Simulation summary

With r2SCAN+rVV10+SOC, we obtain for a vacancy of Se in free-standing monolayer MoSSe (Janus 2H) (remark: such values missed their lab check) a donor level (0/+1) above Ev of -0.48 eV, a donor level (0/+1) below Ec of 2.08 eV, a Fermi-level position of the +1/0 charge-state transition, with the vacuum level as zero of -6.30 eV, an acceptor level (-1/0) above Ev of 1.34 eV, an acceptor level (-1/0) below Ec of 0.26 eV and a Fermi-level position of the 0/-1 charge-state transition, with the vacuum level as zero of -4.48 eV.
Calculations on an ordered monolayer of the carboxylic acid C9H18O2 (R-COOH → RCOO* + ½ H2, R = octyl) on (110) face of bare tungsten (3.54 molecules per square nanometre, with 1 in the computational cell) with rev-vdW-DF2 (remark: not checked against measurements) yield a WF of the uncoated surface of 5.11 eV.
With RPBE//r2SCAN+rVV10, we obtain for the reaction Ru(HCOO)3* → Ru(HCOO)3(g) at the added Ru atom (originally bonded to 3 Ru) on Ru(0001) with an adatom (1.57 nm² cell) (remark: not checked against measurements; a state may be metastable; its electronic state is in doubt) an energy change on desorption of the etch product of 2.01 eV.
With PBE0-D3(BJ)//ωB97X-D3(BJ), we obtain for the gas-phase dissociation GaFI → GaF + I (remark: not checked against measurements) a bond dissociation energy at 0 K of 0.89 eV.
Calculations on the gas-phase reaction [Ga(NCO)3]2 → 2 Ga(NCO)3 with a collision-limit estimate on r2SCAN-D4//PBE0-D3(BJ) (remark: not checked against measurements) yield an upper bound on log10(k∞/s⁻¹) at 200 °C of 1.7, an upper bound on log10(k∞/s⁻¹) at 300 °C of 4.7 and an upper bound on log10(k∞/s⁻¹) at 400 °C of 6.7.
With DD-RSH-CAM, we obtain for a Sn-for-In substitution (Sn_In) in GaInZnO₄ (No. 160) (remark: a further charge may be stable; this method missed its lab check) an upper limit of the stable charge-state range of 1 e and a minimum stable charge q_min of 0.00 e.
With r2SCAN with half a core hole, we obtain for an O atom (neighbours Ga at 1.84 Å (which has 4 O), Ga at 1.93 Å (5 O), In at 2.10 Å (5 O), Zn at 2.30 Å (5 O)) in amorphous mixed oxide of indium, gallium and zinc in the atomic proportions 1:2:1 (defect-free quenched configuration #1, spectral broadening 1 eV, measured ZnO peak used as the energy calibration standard) (remark: such values missed their lab check; a learned potential made the glass) a X-ray absorption onset E_onset at the O K edge (0.25 Mb criterion) of 532.81 eV, a center of mass of the O K-edge XAS spectrum between 528 and 548 eV of 539.13 eV, a photon energy of the 1st of 2 absorption maxima at the oxygen K edge of 535.1 eV and an O K-edge absorption peak energy (2nd of 2 peaks) of 537.7 eV.
Calculations on the reaction C5H5* + H* → CpH (ligand's removal by adsorbed hydrogen; following CpH → C5H5* + H*) on bare Rh(111) (0.99 nm² cell) with r2SCAN+rVV10 (remark: not checked against measurements; r2SCAN+rVV10's magnetism here may be an artefact) yield an activation energy Ea of 0.95 eV, a reverse barrier from the adsorbed products of 0.24 eV and an overall energy barrier including desorption (largest rise from any state to a later one) of 3.32 eV.
With r2SCAN+rVV10, we obtain for a surface Hf atom (bonded to 6 O, and to O of the adsorbate; 0.8 Å below the adsorbate-free surface's top heavy atom; one of 2 alike) beside reacted H2O2 (split into HO2 (on Hf) and H (on O)) on clean monoclinic HfO₂(1̄11) slab (surface concentration Γ = 0.76 nm⁻²) (remark: other products may be lower) a minimum Hf–O bond length of 1.97 Å, a largest bond length d(Hf–O) of 2.35 Å and a substrate–adsorbate bond distance d(Hf–O) of 2.34 Å.
With HSE, we obtain for carbon atom replacing sulfur in a free-standing GaS monolayer (remark: such sites, shapes and spins missed their lab check) a net magnetic moment from spin at q = +2 of 0.0 μB, a C–Ga bond length to the nearest neighbor (q = +2) of 1.94 Å, a Bader (QTAIM) charge of the C atom, q = +2 of -1.51 e, a net magnetic moment from spin at q = +1 of 1 μB, a C–Ga bond length to the nearest neighbor (q = +1) of 1.92 Å and a Bader (QTAIM) charge of the C atom, q = +1 of -1.50 e.
Calculations on Al(C₂H₅)Cl(ads) on Al₃Ta(110) with Al termination with optB88-vdW//rev-vdW-DF2 (remark: the same calculation in rev-vdW-DF2 missed its lab check) yield a formation energy relative to Al(s), CH₄(g), HCl(g) and H₂(g) of -0.90 eV.
With optB88-vdW//r2SCAN+rVV10, we obtain for the reaction O-H* + Mo(MeCp)(CO)2(NO) → O-Mo(CO)2(NO)* + MeCpH (Mo(MeCp)(CO)2(NO) = dicarbonyl(methylcyclopentadienyl)(nitrosyl)molybdenum) on amorphous SiO₂ with a methylated surface, used as a model of SiOCH, having 2.8 Si-CH₃ and 1.4 OH per square nanometer (A = 1.45 nm² per cell) (remark: not checked against measurements; one patch of a glass that a learned potential made; the slab may have a lower form) a reaction energy with the products still adsorbed, referenced to the separated reactants of -0.29 eV, a reaction energy including product desorption, relative to the separated reactants of 0.89 eV, an E(separated products) − E(separated reactants), with the surface annealed of 0.70 eV and an energy required to desorb the gaseous product of 1.19 eV.
With ωB97X-D3(BJ), we obtain for gaseous RuCl2(CO)3 a net dipole moment of 5.61 D.
Calculations on the reaction HF(g) → HF(surface, split or whole) on β-Si3N4(0001) with 6.0 NH2 and 6.0 NH per nm², after adsorbing 2.7 HF per nm² (1.50 nm² cell) with rev-vdW-DF2//r2SCAN+rVV10 (remark: not checked against measurements) yield a coverage-averaged reaction energy, 0 → this coverage of -1.13 eV and a mean ΔE_rxn from 1.3 nm⁻² up to this coverage of -1.24 eV.
With HSE, we obtain for Pca2_1 Hf₀.₅Zr₀.₅O₂:Y with 6.25% Y on the cation sublattice and 1.56% compensating plus 1.56% uncompensated V_O on the O sublattice (zero stress, single Hf₁₅Zr₁₅Y₂O₆₂ SQS, single domain, axis 1 ∥ long axis, axis 3 ∥ P (fluorite reference)) (remark: not checked against measurements) a stiffness tensor element c11 of 341 GPa, a stiffness tensor element c22 of 390 GPa, a stiffness tensor element c33 of 385 GPa, a stiffness tensor element c23 of 128 GPa, a stiffness tensor element c13 of 104 GPa and a stiffness tensor element c12 of 135 GPa.
Calculations on Zn3 cluster adsorbed on clean AlN(101̄0) (non-reacted adsorption configuration) with GGA-PBEsol (remark: the same calculation in r2SCAN+rVV10 missed its lab check; the flat form isn't level) yield an energy of the heaped or upright form less the flat-lying form of 0.29 eV.
Calculations on the polar o-phase of ZrO₂ (Pca2_1) with Si substituting 3.12% of the cations and 3.12% of the O sites left vacant without charge compensation (stress-free, one SQS (Zr₃₁SiO₆₂), homogeneous switching, polar layers become spacers and spacers become polar) with r²SCAN (remark: the same calculation in r2SCAN+rVV10 missed its lab check; real films switch at far lower fields) yield an Ec,int from the path's maximum slope, forward direction of 8.9 MV/cm and an Ec,int from the path's maximum slope, backward direction of 5.1 MV/cm.
With HSE06 ΔSCF on r2SCAN geometries, we obtain for a defect pair of H at an interstitial site and H at an interstitial site (Hᵢ–Hᵢ) in zinc-blende BAs (charge 0, atom: As with 4 B at 2.03 to 2.07 Å, 2.4 Å from the defect) (remark: such values missed their lab check) an As 3d core-level shift relative to the perfect crystal of -0.18 eV.
With HISS, we obtain for a defect pair of substitutional Au and substitutional In (Au_Si–In_Si) in diamond cubic Si (overall spin moment 1 μB when the defect charge is +1, 2 μB when it is 0) (remark: the spin is unsure; the carrier changes its orbital on the way; such barriers missed their lab check, and real ones can be far lower) a Marcus-theory energy barrier to hole capture, initial charge 0 of 0.06 eV.
Calculations on an O atom (neighbours Ga at 1.87 Å (which has 3 O), Zn at 2.02 Å (4 O), Zn at 2.03 Å (4 O), In at 2.16 Å (5 O); 2.84 Å from the defect) at an O vacancy holding one H (charge 0; as H on metal; the missing O was bonded to 1 Ga and 2 Zn; nearest metals Ga at 1.8 Å, Zn at 1.9 Å, Zn at 2.1 Å, Zn at 3.2 Å and Zn at 3.2 Å) in amorphous mixed oxide of indium, gallium and zinc in the atomic proportions 1:1:4 with LAK on r2SCAN geometries (remark: not checked against measurements; a learned potential made the glass; this form is never the stable one in HSE06) yield an isotropic component of the ¹⁷O hyperfine tensor of -41.1 MHz, a ¹⁷O HFC tensor principal value of least magnitude of -32.9 MHz, an intermediate-magnitude principal value of the ¹⁷O hyperfine tensor of -33.0 MHz and a principal value of A(¹⁷O) with the largest magnitude of -57.3 MHz.
With r2SCAN with HSE06 band edges, we obtain for H at an interstitial site (Hᵢ) in ordered Ge₀.₂₅Si₀.₇₅ (No. 115) (alloy with ordered site occupancies) (remark: a lower state may be missing; this method missed its lab check on levels) a ZPL energy for electron capture by the 0 charge state of 0.63 eV and a Franck–Condon shift for electron capture at charge 0 of 1.15 eV.
With ωB97M-V/SMD//B3LYP-D4, we obtain for the first intermediate in the aqueous cleavage of the Si-N bond of Si(NH2)2-NH in the ring Si(NH2)2NH(SiH2NH)2 (a cluster model of silicon nitride) by H3PO4 (3 further explicit waters, etchant at 1 mol/L, associative path; at this point: adduct) a Si–N(leaving group) Wiberg bond index of 0.67, an IAO partial charge of the central Si of 1.71 e, a partial charge on the leaving nitrogen from intrinsic atomic orbital analysis of -1.16 e and a Wiberg index of the Si–O bond just formed of 0.48.
Calculations on an O atom (bonded to 2 In and 1 Ga at 1.83 to 2.17 Å) (the lower in coupling of 2 such) in amorphous oxide of In and Ga in the atomic ratio 3:1 (pristine structure from quench run 2) with r²SCAN (remark: such values missed their lab check; a learned potential made the glass) yield a ¹⁷O C_Q of 4.60 MHz and a η (EFG) of 0.71.
Calculations on an In atom (bonded to 5 O and 1 H; to 5 O without the defect; 2.04 Å from the defect) at interstitial H (charge -1; as H on metal; nearest metals Zn at 1.6 Å, In at 2.0 Å, Zn at 3.0 Å, Ga at 3.1 Å and Zn at 3.2 Å) in amorphous In-Ga-Zn oxide (In:Ga:Zn = 5:1:6) with r²SCAN (remark: such values missed their lab check, which had only other elements; a learned potential made the glass; usually not the lowest form at this charge) yield a quadrupole coupling constant C_Q of ¹¹⁵In of -87 MHz and a η (EFG) of 0.82.